Calculations on ZrTa2C3 (P21/m) (+1% uniaxial deformation along [001], cell otherwise fixed) with SevenNet-0 (machine-learned potential) yield an energy relative to the unstrained cell of 1.508 meV/atom and a uniaxial stress, positive in tension of 4.067 GPa.